Simulation summary

PBE predicts that Mn₅Ni₈Cu₃Ga₄ (I4mm) has a net spin moment of 1.01 μ_B/atom.
r2SCAN+U gives FeF3 (P6322) a net spin moment of 0.00 μ_B/atom.
r2SCAN gives neodymium orthochromite (Pnma) (remark: 4f moments left out) a net spin moment of 0.00 μ_B/atom.
r2SCAN gives MnNiZn (I4mm) a net spin moment of 1.44 μ_B/atom.
r2SCAN predicts that SrZn(CO3)2 (P-421m) has a net spin moment of 0.00 μ_B/atom.
r2SCAN+U+rVV10 gives Cs2MnCl5 (P4/mmm) a net spin moment of 0.00 μ_B/atom.
r2SCAN predicts that Mn₂PtTe (Cmme) has a net spin moment of 0.00 μ_B/atom.
r2SCAN gives Ca₄Mn₄Si₃C (P4mm) a net spin moment of 0.00 μ_B/atom.
r2SCAN gives barium monoferrite (P6₃22) a net spin moment of 0.00 μ_B/atom.
Experimentally, Co2B (I4/mcm) has a saturation moment per atom of 0.507 μB (printed per 3d atom). r2SCAN predicts that Co2B (I4/mcm) has a net spin moment of 0.89 μ_B/atom.
r2SCAN gives ordered MnAs₀.₅P₀.₅ (P6̄m2) a net spin moment of 0.00 μ_B/atom.
r2SCAN predicts that LaMnSiH (P4/nmm) has a net spin moment of 0.00 μ_B/atom.
r2SCAN gives Ba₂SrAlO₄F (P4/nmm) a net spin moment of 0.00 μ_B/atom.
r2SCAN gives KCo₂Se₂ (I4/mmm) (remark: the magnetic order is undecided) a net spin moment of 0.00 μ_B/atom.
r2SCAN predicts that strontium dihydroxide (Pnma) has a net spin moment of 0.00 μ_B/atom.
r2SCAN gives CaMn₂Si₂ (I4/mmm) a net spin moment of 0.00 μ_B/atom.
r2SCAN gives Ac₂Co₁₅Br₂ (P3̄) (remark: the magnetic order is undecided) a net spin moment of 1.42 μ_B/atom.
r2SCAN predicts that YZnPO (P63mc) has a net spin moment of 0.00 μ_B/atom.
In experiments on FeAlO3 (orthorhombic, Pna21), the saturation moment per atom is 0.08 μB (powder, approximate, spontaneous magnetization per Fe). r2SCAN+U predicts that FeAlO3 (R3c) has a net spin moment of 0.00 μ_B/atom.
r2SCAN gives Mn₂BeAl (Fm3̄m) a net spin moment of 1.15 μ_B/atom.
r2SCAN+U predicts that potassium manganese trichloride (Pm3̄m) has a net spin moment of 0.00 μ_B/atom.
r2SCAN gives MnFe₆PtN₂ (Fm3̄m) a net spin moment of 2.00 μ_B/atom.
r2SCAN predicts that CsFe₂AsSe (I4mm) has a net spin moment of 0.00 μ_B/atom.
r2SCAN predicts that MnSiN2 (Pna21) has a net spin moment of 0.00 μ_B/atom.
r2SCAN gives Pr₂CBr (P6₃/mmc) (remark: 4f moments left out) a net spin moment of 0.04 μ_B/atom.
r2SCAN predicts that CoBr2 (P-3m1) has a net spin moment of 0.00 μ_B/atom.
r2SCAN+U+rVV10 gives scacchite (manganese dichloride) (R3̄m) a net spin moment of 0.00 μ_B/atom.
r2SCAN gives Co₅Si₂ (R3̄m) a net spin moment of 0.93 μ_B/atom.
r2SCAN gives MnCo5BeSi (P4/mmm) a net spin moment of 1.24 μ_B/atom.
r2SCAN predicts that ScNi4B (P6/mmm) has a net spin moment of 0.00 μ_B/atom.
r2SCAN gives Sc₂CBr (R3̄m) a net spin moment of 0.00 μ_B/atom.
r2SCAN gives La2Mn2Si2O (P42/nmc) a net spin moment of 0.00 μ_B/atom.